S vacancy plus H close to the interface between amorphous HfO<sub>2</sub> and a MoS<sub>2</sub> monolayer, 1L-MoS<sub>2</sub> side of interface 1, defect-interface separation 1.5 Å / HISS (remark: one site in one model; the passivant doesn't stay bonded at the defect; its depth differs with its charge; a broken-symmetry spin state; the same calculation in HSE06 missed its lab check) / thermodynamic charge transition level ε(+1/0) relative to the valence band maximum of monolayer MoS<sub>2</sub> 1.03 eV